{"compound": "ordered Sn₀.₂₅Ge₀.₅Si₀.₂₅", "space_group": "C2/c, monoclinic", "method": "r²SCAN", "net magnetic moment [μB per atom]": 0.00}
{"compound": "Fe₃InO₆", "space_group": "Cm, monoclinic", "method": "r2SCAN+U", "net magnetic moment [μB per atom]": 0.00}